Computed values

formula; method; remark; result
tungsten carbide (10-10) on a scandium dodecaboride (110) substrate; r2SCAN+rVV10; -; "work of separation 4.35 J/m^2; smallest cross-interface atomic separation 1.58 angstrom; Φ(film) − Φ(substrate) 0.57 eV"
LaMg3(111) on a CaSnF6(01-12) substrate; r2SCAN+rVV10; this method failed a lab check: work of separation; work of separation 4.48 J/m^2
TiTc(110) on a titanium disilicide (021) (Cmcm) substrate; r2SCAN+rVV10; -; "work of separation 4.18 J/m^2; smallest cross-interface atomic separation 2.25 angstrom; Φ(film) − Φ(substrate) -0.26 eV"
copper gallium telluride (110) on a copper aluminum ditelluride (110) substrate; r2SCAN+rVV10; -; "work of separation 1.03 J/m^2; min. cross-interface atomic distance 2.55 angstrom; interfacial dipole -0.05 eV"
Pd2B(010) on an orthorhombic barium titanate (010) substrate; r2SCAN+rVV10; this method failed a lab check: work of separation; work of separation 1.31 J/m^2
Fm-3m RbH(100) on P63/mmc CuScO2(10-10); r2SCAN+rVV10; -; "work of separation 0.39 J/m^2; smallest cross-interface atomic separation 1.59 angstrom; interfacial dipole -1.68 eV"
HfRu(110) on an AlGaN2(100) [wurtzite (11-20)] substrate; r2SCAN+rVV10; this method failed a lab check: work of separation; work of separation 2.94 J/m^2
CaAg(001) on a copper indium diselenide (110) substrate; r2SCAN+rVV10; this method failed a lab check: work of separation; work of separation 1.58 J/m^2